cubic ordered Mg0.125Zn0.875Se in F-43m, (100)-oriented surface, outermost layer a half-occupied layer of Zn, subsurface 4 Se by DFT (r2SCAN) → γ_surf 0.6 J m-2
zircon-type ScPO4, interstitial Li atom (Li_{i}) by r²SCAN with HSE06 band edges (remark: further charges may be stable) → 0–0 transition energy for hole capture starting from charge state 0 5.44 eV, reorganization energy for hole capture by the q = 0 defect 0.87 eV, average phonon energy for hole capture in charge state 0 96 meV, S (Huang–Rhys, lower bound) for h⁺ capture at q = 0 9.1, classical activation energy for non-radiative capture of a hole by the defect with charge 0 5.97 eV, luminescence peak if a centre of charge 0 captures a hole radiatively 4.57 eV
orthorhombic SrPtAuAl5 in Imm2, (103)-oriented surface, outermost layer Pt, subsurface 2 Al and, on the other side, outermost layer Au, subsurface 2 Al by DFT (r2SCAN) → mean surface excess energy per unit area 1.10 J m-2, isotropic part of the mean tensile surface stress 0.8 N/m
rhombohedral Nb2V3Cr in R-3m, (10-11)-oriented surface, outermost layer Nb, subsurface V by DFT (r2SCAN) → E_vac − EF 3.8 eV
marcasite-type RuSb2, (001)-oriented surface, outermost layer a half-occupied layer of RuSb2, subsurface RuSb2 by DFT (r2SCAN) → outward relaxation of surface Ru atoms relative to the slab center -0.11 Å, outward relaxation of surface Sb atoms relative to the slab center -0.02 Å
padmaite (BiPdSe), (100)-oriented surface, outermost layer BiSe, subsurface Pd by DFT (r2SCAN) → E_vac − EF 4.6 eV
Zr6RhTe2 in P-62m, dilute Fe solute by DFT (r2SCAN) (remark: it replaces Rh) → enthalpy of solution at saturation 0.06 eV, ΔV -4.3 Å³ per solute atom, magnetic moment of the solute atom 1.2 μB
monoclinic Ba3P3N7 in P2/c, (100)-oriented surface, outermost layer a half-occupied layer of Ba, subsurface N by DFT (r2SCAN) → isotropic surface stress f (tensile positive) 1.4 N/m
hexagonal BaO in P6_3/mmc, (10-10)-oriented surface, outermost layer BaO, subsurface BaO by r²SCAN+rVV10 → outward relaxation of surface Ba atoms relative to the slab center 0.04 Å, outward relaxation of surface O atoms relative to the slab center -0.18 Å
Ta2As in Pnnm, (010) surface, ending in Ta over TaAs by DFT (r2SCAN) → γ_surf 2.0 J m-2
dmitryivanovite (CaAl2O4), N at the O position (NO), Wyckoff position 4e at (0.21, 0.07, 0.04) by r²SCAN with HSE06 band edges → number of unpaired electrons per defect of charge +3 0.00, number of unpaired electrons per defect of charge +2 1, number of unpaired electrons per defect of charge +1 0.00, number of unpaired electrons per defect of charge 0 1, number of unpaired electrons per defect of charge -1 0.00
monoclinic Sr2Zn2As3 in C2/m, C at the As position (CAs), lattice site 4i, frac. coords [0.11, 0, 0.96] by r²SCAN with HSE06 band edges → charge-state transition level (0/−) referenced to the VBM 0.02 eV, charge-state transition level (0/−) under the CBM 0.64 eV
CaCuRhO4 in Imma, (011) surface, ending in O over 2 O by DFT (r2SCAN) → E_vac − EF 5.8 eV
monoclinic AgSnVO5 in C2/c, (11-2)-oriented surface, outermost layer O, subsurface O and AgVO by DFT (r2SCAN) → E − E_VBM of occupied surface states 0.41 eV, isotropic surface stress f (tensile positive) 0.7 N/m
MgAg2In in Fm-3m, (100) surface, ending in MgIn over 2 Ag by DFT (r2SCAN) → E_vac − EF 3.9 eV
titanite-type CaGe2O5 in C2/c, self-trapped hole by DFT (r2SCAN) → trapping energy E_trap 0.87 eV, height of the level above the top of the valence band 2.12 eV, lattice distortion energy 1.25 eV, hopping energy barrier E_hop 0.34 eV
FeSi-type RuGe, (111)-oriented surface, outermost layer Ge, subsurface 3 Ru, from the bulk band edges by hybrid DFT (HSE06) → conduction band minimum below the vacuum level 4.4 eV
wurtzite-stannite Cu2HgSiSe4, (010)-oriented surface, outermost layer 2 Se, subsurface 2 Cu by DFT (r2SCAN) → outward relaxation of surface Se atoms relative to the slab center 0.04 Å
CdZn7Se8 in F-43m, neutral Cd vacancy, Cd-rich by DFT (r2SCAN) → defect formation energy without geometry optimisation 3.77 eV
rhombohedral MgB9N in R-3m, O at the N position (ON) by hybrid DFT (HSE06) → charge-state transition level (+/0) referenced to the VBM 2.34 eV, charge-state transition level (+/0) under the CBM 0.03 eV
monoclinic ScSbSe3 in P2_1/m, (001)-oriented surface, outermost layer Se, subsurface Se and Sb, from the bulk band edges by hybrid DFT (HSE06) → conduction band minimum below the vacuum level 4.4 eV
tetragonal LaRu2GeP in I4mm, (101)-oriented surface, outermost layer P, subsurface Ru and, on the other side, outermost layer Ge, subsurface Ru by DFT (r2SCAN) → mean surface excess energy per unit area 1.76 J m-2, isotropic part of the mean tensile surface stress 2.1 N/m
Sr2ScO3F in P4/nmm, (100) surface, ending in Sr2ScO3F over Sr2ScO3F by DFT (r2SCAN) → onset of empty surface states below the bulk CB edge 0.87 eV, isotropic surface stress f (tensile positive) 0.9 N/m
orthorhombic La2Au in Pnma, (101)-oriented surface, outermost layer La, subsurface Au by DFT (r2SCAN) → γ_surf 1.0 J m-2